According to rMS-RPBEl, CoRh2Pt (I-4m2, No. 119) has a density of states within about 0.2 eV of the Fermi energy of 1.196 states/eV per atom, an average vF of 2.814 10⁵ m/s, a spin polarization ratio near the Fermi energy of -26.03 % and a largest atomic spin magnetic moment of 2.088 μ_B.
At the AM05 level, Cu3O (P-31m, No. 162) (under 12 GPa) shows a density of states within about 0.2 eV of the Fermi energy of 0.223 states/eV per atom.
According to optB86b-vdW, RuCuAl2 (R3m, No. 160) (using the AgCuAl2 cell parameters) has a density of states within about 0.2 eV of the Fermi energy of 0.525 states/eV per atom.
At the PBEsol level, PtPdAl2 (Fm-3m, No. 225) shows a density of states within about 0.2 eV of the Fermi energy of 0.323 states/eV per atom, an average vF of 9.879 10⁵ m/s, an isotropic shear modulus μ (Hill approximation) of 50.36 GPa, a Hill-averaged Young's modulus of 138.7 GPa, an elastic stiffness constant C11 of 215.1 GPa and an elastic stiffness constant C12 of 173.8 GPa.
According to HSE06, CuRh2Zn (I-4m2, No. 119) (using the IrRh2Zn cell parameters) has a density of states within about 0.2 eV of the Fermi energy of 0.295 states/eV per atom, a spin polarization ratio near the Fermi energy of -1.94 % and a largest atomic spin magnetic moment of 0.701 μ_B.
At the r²SCAN+SOC level, InGa2AlP4 (C2/m, No. 12) (using the InGa2AlAs4 cell parameters) shows a density of states within about 0.2 eV of the Fermi energy of 0.317 states/eV per atom.
According to optB88-vdW, Ti2SiGe (Amm2) has a density of states within about 0.2 eV of the Fermi energy of 0.451 states/eV per atom and an average vF of 2.613 10⁵ m/s.
At the LDA (VWN) level, TiPdGe (P-62m, No. 189) shows a density of states within about 0.2 eV of the Fermi energy of 0.558 states/eV per atom.